Q: What does DD-r2SCAN give for the vacancy-H pair (V_N–H_i) in w-aluminum nitride (in its lowest form at each charge) (remark: not checked against measurements)?
A: The lowest eigenvalue of the elastic dipole tensor in charge state 0 (positive for lattice expansion) is 1.1 eV, the intermediate eigenvalue of the elastic dipole tensor in charge state 0 (positive for lattice expansion) is 2.5 eV and the largest principal value of the elastic dipole tensor in charge state 0 (positive for lattice expansion) is 3.3 eV.

Q: What does DFT-r2SCAN give for an extra Al atom in amorphous SiOₓ with x = 1.5 (charge +3, mean over cells' lowest sites) (remark: this method missed its lab check; the glass is a bond-switching model)?
A: The shortest Al–X distance (X = any atom) is 1.83 Å.

Task: estimate the r2SCAN+rVV10 result for an inhibitor layer of benzenethiol (bound by PhSH → C6H5* + S* + ½ H2) on pristine W(110) (1.48 nm² cell, 0.7 molecules per nm²) (remark: the first product reacted further; this form may be reached only by further steps).
Answer: van der Waals surface coverage 0.30, widest opening diameter 8.3 Å and ⟨z_top⟩ of the adsorbed molecules relative to the surface 2.8 Å

Q: What does a collision-limit estimate on PBE0-D3(BJ) give for the gas-phase reaction Ge(NCO)4 → Ge(NCO)3 + NCO (remark: not checked against measurements)?
A: The log₁₀ of the upper-bound high-pressure-limit rate coefficient in s⁻¹ at 200 °C is -23.5, the log₁₀ of the upper-bound high-pressure-limit rate coefficient in s⁻¹ at 300 °C is -15.9 and the log₁₀ of the upper-bound high-pressure-limit rate coefficient in s⁻¹ at 400 °C is -10.6.

Q: What does DFT-PBEsol give for Ca-Hf codoped zincblende AlN with 12.5% and 12.5% of the cations replaced, respectively (stress-free, one quasi-random Al36Ca6Hf6N48 cell) (remark: not checked against measurements)?
A: The relative energy with respect to the wurtzite phase is 69.4 meV per formula unit.

Task: estimate the r2SCAN with spin–orbit coupling + Boltzmann transport with a constant relaxation time result for the yttrium cobalt boride YCo2B2 (I4/mmm) (r2SCAN structure) (remark: the same calculation in r2SCAN missed its lab check on Hall coefficients for a constant mean free path).
Answer: normal Hall coefficient at 295 K (low field along a, negative for n-type conduction) 2.03 ×10⁻¹⁰ m³/C, weak-field ordinary Hall constant at 295 K for a c-axis field (positive if hole-like) 2.42 ×10⁻¹⁰ m³/C and ordinary RH at 295 K (low-field limit, directional average, negative if electron-like) 2.16 ×10⁻¹⁰ m³/C

Task: estimate the optB88-vdW//rev-vdW-DF2 result for the elementary step Zn(C2H5)(acac)* → Zn(C2H5)* + acac* over the Ni(111) slab (acac: acetylacetonate) (remark: the same calculation in rev-vdW-DF2 missed its lab check; no saddle was found on the path).
Answer: forward barrier on the proposed reaction coordinate, measured from the adsorbed reactant 0.01 eV and maximum energy along the proposed reaction path, relative to the gas-phase reactant -1.98 eV

Q: What does transition-state theory on r2SCAN+rVV10 give for Mo(C6H6)2 adsorbed on amorphous Si3N4 with 4.3 NH2 and 4.3 NH per nm² (1.16 nm² cell, gas at 10 Pa) (remark: not checked against measurements; a structure isn't fully relaxed; one patch of a glass that a learned potential made; the slab has a lower form)?
A: The log10(equilibrium coverage) of the molecularly adsorbed species at 250 °C, as a fraction of sites and with reactions neglected is -5.7.

Q: What does HSE06//r2SCAN+rVV10 give for the removal of one surface atom as SiCl4(g) on Si0.5Ge0.5(100)-(2×1), with one H on each dimer atom, after adsorbing 4.9 HCl per nm² (1.23 nm² cell) (remark: not checked against measurements; a rebuilt layer, which a real surface needn't reach; an upper bound; one random arrangement of the alloy)?
A: The removal energy of the most easily removed site found, with surface species providing any ligands is 1.00 eV.

Q: What does ωB97M-V//PBE0-D3(BJ) give for the gas-phase reaction Al(CH3CH(CH2)CH3)2I → AlH(CH3CH(CH2)CH3)I + CH3C(CH2)CH3 (remark: this method missed its lab check)?
A: The molar reaction enthalpy at 298 K is 113.1 kJ/mol.

Q: What does HSE06 on r2SCAN+rVV10 geometries give for B-doped layered hexagonal Al0.75Sc0.25N (8.33% of cation sites, layers held flat) (clamped to the wurtzite phase's (0001) plane at -1% biaxial strain, one quasi-random Al32Sc12B4N48 cell) (remark: not checked against measurements)?
A: The total energy difference with respect to the wurtzite-phase film is 246.4 meV per formula unit.

Task: estimate the B2GP-PLYP-D3(BJ)//ωB97X-D3(BJ) result for the gas-phase dissociative ionization e⁻ + GeMe3(SMe) → GeMe3⁺ + SMe + 2 e⁻ (remark: not checked against measurements).
Answer: thermochemical threshold at 0 K 9.65 eV

Q: What does rev-vdW-DF2 give for an ordered monolayer of the thiol C8H18S (R-SH → RS* + H*, R = octyl, H* on a surface anion) on bare rutile SnO2(110) (4.66 molecules per nm², 2 per cell) (remark: sensitive to the slab's thickness; the slab's gap closes, so charge may pass between its sides)?
A: The number of gauche defects in the tails is 0 per cell, the mean number of adsorbate–substrate bonds is 1 per molecule and the mean bonding distance between sulfur in the molecule and tin in the surface is 2.56 Å.

Task: estimate the DFT-HSE06 result for F on O's site in amorphous InGaZnO4 of low density (5.53 g/cm³) (at an O site originally bonded to Ga at 1.90 Å, Zn at 2.02 Å, In at 2.11 Å, Zn at 2.12 Å, Fermi level at the conduction band minimum, against ½F2 and ½O2) (remark: a learned potential made the glass; not checked against measurements; one site in one model; the ion has left its site, so it's more like an interstitial near a neutral vacancy; includes a lasting rearrangement of the glass).
Answer: formation energy of the defect in the -1 charge state -0.04 eV

Q: What does ωB97M-V/SMD//B3LYP-D4 give for the first transition state in the aqueous cleavage of the B-F bond of [B(OH)3-F]⁻ by acid hydrolysis with H3O⁺ (3 further explicit waters, etchant at 1 mol/L, dissociative path; at this point: B-F breaks and H transfer)?
A: The Wiberg bond index (WBI) for the B-F bond to the departing group is 0.29, the charge of the central B in Knizia's intrinsic atomic orbital scheme is 0.94 e and the leaving-fluorine IAO charge is -0.58 e.

Q: What does rev-vdW-DF2//r2SCAN+rVV10 give for the reaction Zn-O-H* + HfCl4 → Zn-O-HfCl3* + HCl (next cycle's ligand exchange; following O-H* + ZnMe2 → O-ZnMe* + CH4 and then O-ZnMe* + H2O → O-Zn(OH)* + CH4; the grafted Zn is bonded to one O and one OH of the surface) on α-cristobalite SiO2(101) with 4.9 single silanols per nm² (1.63 nm² cell) (remark: not checked against measurements)?
A: The E_ads before reaction (negative = bound) is -1.68 eV, the reaction energy with both reactants and products at infinite separation is -0.22 eV, the ΔE_rxn from the separated reactants to the adsorbed products, prior to desorption is -0.52 eV and the product desorption energy is 0.30 eV.

Q: What does LC-ωPBE + transition-state theory with a kT/h prefactor give for a silicon dangling bond back-bonded to three oxygen atoms near the interface of SiO2 with Si0.75Ge0.25(001) coherently strained to Si (3.6 Å into the amorphous SiO2 from interface 2, total charge 0, reaction: Si• + H2 → Si-H + H) (remark: one path at one site in one model; the products have a lower arrangement; the same calculation in HSE06 missed its lab check)?
A: The log10(k_rev/s⁻¹) with zero-point energy correction at 125 °C is 10.3 and the log10(k_rev/s⁻¹) with zero-point energy correction at 400 °C is 11.6.

Task: estimate the unimolecular rate theory on ωB97M-V//PBE0-D3(BJ) result for gaseous NbH3Cp2 (10 Pa in 100 Pa of N2) (remark: this method missed its lab check on main-group rates; the fastest channel needs a change of spin, so may be far slower).
Answer: upper bound on the total one-step unimolecular decomposition rate constant, as log10(k/s⁻¹), at 100 °C 4.8, upper bound on the total one-step unimolecular decomposition rate constant, as log10(k/s⁻¹), at 200 °C 6.1, upper bound on the total one-step unimolecular decomposition rate constant, as log10(k/s⁻¹), at 300 °C 6.6 and upper bound on the total one-step unimolecular decomposition rate constant, as log10(k/s⁻¹), at 400 °C 6.7

Q: What does ωB97M-V/SMD//B3LYP-D4 give for the solution-phase reaction Cl2 + In(OH)2(AsH2)(H2O) → AsH2Cl + InCl(OH)2(H2O) (solvent: water) (undissociated molecules at 1 mol/L in pure water, no explicit solvent) (remark: checked against only a few measurements)?
A: The ΔG of reaction (25 °C) is -260.8 kJ/mol and the change in electronic energy on reaction is -257.3 kJ/mol.

Task: estimate the TASK result for an O vacancy near the interface of amorphous Al2O3 on amorphous InGaZnO4 (2.0 Å into the amorphous Al2O3 from interface 1, at a site bonded to 2 Al + 1 In) (remark: one site in one model; shallow levels aren't counted; a lower structure may be missing).
Answer: stable charge state at the VBM of amorphous InGaZnO4 2 e and equilibrium defect charge in the n-type limit, EF = EC of amorphous InGaZnO4 0.00 e

Q: What does rev-vdW-DF2 give for the sublimation 2 VF5(s) → V2F10(g) (chain structure, space group Pnma, 8 formula units per primitive cell) (remark: this method missed its lab check on differences between like compounds; this functional's sublimation energies depend on the pseudopotentials)?
A: The E_sub (no ZPE or thermal corrections) is 61.3 kJ/mol and the heat of sublimation at 298 K (approximated as static energy − 2RT) is 56.4 kJ/mol.

Task: estimate the B2GP-PLYP-D3(BJ)//ωB97X-D3(BJ) result for the gas-phase dissociation PbCl4 → PbCl3 + Cl (remark: not checked against measurements).
Answer: 0 K bond dissociation energy 2.45 eV

Task: estimate the r2SCAN+rVV10 result for a pseudomorphic Ag film on Al(110) (1 monolayer).
Answer: E_vac − EF 4.32 eV, shortest bond from the contact layer to a substrate Al atom 2.71 Å, magnitude of the topmost atomic layer's Hirshfeld magnetic moment per atom (spin only) 0.00 μ_B and d-band center of the topmost atomic layer (EF = 0) -5.12 eV

Q: What does transition-state theory on rev-vdW-DF2//r2SCAN+rVV10 give for the reaction [C4H7O]* + Ru(EtCp)(dmpd) → dmpd* + [C4H7O]Ru(EtCp)* (Ru(EtCp)(dmpd) = (2,4-dimethylpentadienyl)(ethylcyclopentadienyl)ruthenium) at a full inhibitor layer of butanal (bound by butanal → C4H7O* + ½ H2; 5.6 per nm²) on clean TiN (100) facet (1.78 nm² cell, gas at 10 Pa) (remark: not checked against measurements; from a constrained structure, not a true saddle; with estimated vibrations)?
A: The Arrhenius activation energy of the surface reaction starting from the adsorbed state at 250 °C is 6.42 eV, the log10 of the rate constant from the adsorbed state in s⁻¹ at 250 °C is -48.3 and the log10 of the probability of reaction per gas-surface collision at 250 °C is -63.4.

Task: estimate the RPBE on rescaled r2SCAN geometries result for tantalum diboride (TaB2) (P6/mmm).
Answer: ΔHf -0.63 eV atom⁻¹
Measurements on TaB2 (P6/mmm) find a formation enthalpy of -209.2 kJ/mol (hexagonal, 298 K).

Q: What does transition-state theory on ωB97M-V//r2SCAN+rVV10 give for the reaction O-H* + HfCp(OMe)3 → O-Hf(OMe)3* + CpH (HfCp(OMe)3 = (cyclopentadienyl)trimethoxohafnium) on hydroxylated monoclinic ZrO2 (-111) surface with a bridging OH density of 4.5 nm⁻² (1.33 nm² cell, gas at 10 Pa) (remark: r2SCAN+rVV10 missed its lab check on sticking probabilities; includes a rearrangement of the surface)?
A: The lg(r_net / s⁻¹) per site, competing pathways excluded, T = 150 °C is 2.5, the lg(r_net / s⁻¹) per site, competing pathways excluded, T = 250 °C is 4.0, the lg(r_net / s⁻¹) per site, competing pathways excluded, T = 350 °C is 4.1 and the lg(r_net / s⁻¹) per site, competing pathways excluded, T = 450 °C is 4.0.

Task: estimate the LAK on r2SCAN geometries result for an O atom (bonded to 1 In and 2 Ga; 2.98 Å from the defect) at an O vacancy (charge 0; the missing O was bonded to 3 In and 1 Ga; nearest metals Ga at 1.8 Å, In at 1.8 Å, In at 2.2 Å, In at 2.5 Å and Ga at 3.3 Å) in amorphous In-Ga oxide (In:Ga = 1:1) (remark: such values missed their lab check; a learned potential made the glass).
Answer: electric quadrupole coupling constant C_Q of the O-17 nucleus 5.49 MHz

Q: What does ωB97M-V//ωB97X-D3(BJ) give for gaseous Ru(CO)4(PF3) (name: tetracarbonyl(trifluorophosphine)ruthenium)?
A: The C 2p character of the excess-electron orbital in the relaxed anion is 41 %, the O 2p character of the excess-electron orbital in the relaxed anion is 22 %, the Ru 4d character of the excess-electron orbital in the relaxed anion is 18 %, the C 2s character of the excess-electron orbital in the relaxed anion is 10 %, the residual weight of the relaxed anion's extra-electron orbital after projecting out the occupied free-atom shells is 5 % and the rms radius of the anion orbital holding the extra electron after geometry relaxation is 1.9 Å.

Q: What does B2GP-PLYP-D3(BJ)//ωB97X-D3(BJ) give for gaseous Si(NEt2)⁻ (triplet, anion of: (diethylamido)silicon) (remark: the singlet is spin-contaminated, so the true gap may differ much; a ground state's spin is unsure; more diffuse functions might bind the anion more)?
A: The Eel(S = 0) − Eel(S = 1) is 0.08 eV.

Q: What does PBEsol + Boltzmann transport with a constant mean free path give for the rhenium germanide Re3Ge7 (Cmcm) (r2SCAN structure, axes a < b < c) (remark: the same calculation in r2SCAN missed its lab check; so anisotropic that a polycrystal's value can lie far from the mean)?
A: The apparent charge-carrier density from the modulus of the mean Hall constant at 295 K is 0.454 ×10²² cm⁻³ and the μH/λ at 295 K (mean free path λ in nm) is 2.08 cm²/Vs.

Task: estimate the ωB97X-D3(BJ) result for gaseous LaCp (name: (cyclopentadienyl)lanthanum) (remark: a ground state's spin is unsure).
Answer: shortest distance from the central lanthanum atom to a ligand carbon atom 2.721 Å and longest La(center)–C(ligand) distance 2.742 Å

Task: estimate the LC-ωPBE-D3(BJ)/SMD//B3LYP-D4 result for Si–O bond cleavage by H3PO4 in the low-k organosilicate cluster model Si(CH3)2(OH)-OSiH3 in aqueous solution (3 further explicit waters, etchant at 1 mol/L, direct path with no adduct) (remark: this method missed its lab check).
Answer: G_rel of the reactant complex (RC) at 25 °C, with the infinitely separated reactants set to zero 18.8 kJ/mol, free energy of activation (ΔG‡) measured from the separate reactants for replacing one Si-O bond by a new Si-O bond with 2 hydrogen transfers at 25 °C 95.4 kJ/mol and free energy of the product complex with respect to the isolated reactants at 25 °C 17.6 kJ/mol